BiSb3Se2Te4 [Cm]; PBE+D3(BJ); formation energy -0.22 eV/atom
TiSSe [#186], sheet, 3 layers; PBE+D3(BJ) (remark: doubtful); electron affinity 5.94 eV
L10 PtZn [#123], (1 1 0) slab, 10.2 Å film; DFT (PBE); work function 4.65 eV
manganese monoxide, (001) film, about 11 Å thick, with Co for the outermost Mn; DFT (PBEsol); magnetic moment 1.86 μB/atom
MgSnAs2 [#160], (11-20) slab, 8.6 Å film; DFT (r2SCAN); ionization potential 5.36 eV
ordered CdBr0.5Cl1.5 [#42]; SevenNet-l3i5+D3(BJ) (machine-learned potential); formation energy -1.08 eV/atom
NiClBr [#160], sheet, 1 layer; DFT (r2SCAN) (remark: doubtful); electron affinity 4.74 eV
ordered GaTe0.5Se0.5 [#186], neutral point defect Se_Te, 32-atom cell; r2SCAN+D3(BJ); mean outward shift of the defect site's first shell of neighbours -0.057 Å; largest shift of a host atom 0.057 Å
Si2P2O [#36]; DFT-LDA; hole mass (harmonic mean over directions) 0.877 m_e
AgBiOTe [#129], (1 0 0) slab, 4.1 Å film; DFT (PBEsol); mean distance to the nearest neighbour 2.406 Å; distance between the film's outermost nuclei 2.395 Å; shortest distance between two atoms 2.102 Å
L12 CuPt3 [Pm-3m]; MACE-MPA-0 (machine-learned potential); elastic Debye temperature 277.0 K
VMn [Pm-3m], (110) surface, 10.2 Å film; DFT (PBE) (remark: doubtful); mean distance to the nearest neighbour 2.441 Å; distance between the film's outermost nuclei 8.125 Å; shortest distance between two atoms 2.372 Å